Simulation summary

Ta$_3$SeS$_5$, free-standing 2D crystal | PBEsol (remark: doubtful: the cell and its end members may not have kept one structure) | energy of mixing from TaS2 and TaSe2 as such sheets -0.333 meV/atom